{"compound": "sapphire (Al2O3)", "system": "Cl_O–v_O pair, charge 0, spin 1/2, about C1 symmetry, nucleus: Cl with 4 Al at 2.17 to 2.33 Å, part of the defect, 2.27 Å from the atom with the most spin", "method": "r²SCAN on HSE06 geometries", "remark": "the isotropic part lacks core polarization; in a test radical the isotropic part was over 25% off the all-electron value", "isotropic ³⁵Cl hyperfine coupling a [MHz]": 16.6, "axial ³⁵Cl hyperfine coupling b (A∥ = a + 2b) [MHz]": 0.98}
{"compound": "4H-SiC", "space_group": "P63mc", "system": "Cl_C–v_Si pair, 4H polytype, charge 0, spin 1/2, on the hexagonal site of C and the quasi-cubic site of Si, about C1 symmetry, nucleus: Cl with 3 Si at 2.26 to 2.28 Å, part of the defect, 3.02 Å from the atom with the most spin", "method": "DD-PBE0 on HSE06 geometries", "remark": "the isotropic part lacks core polarization", "isotropic ³⁵Cl hyperfine coupling a [MHz]": -5.38, "axial ³⁵Cl hyperfine coupling b (A∥ = a + 2b) [MHz]": 0.66}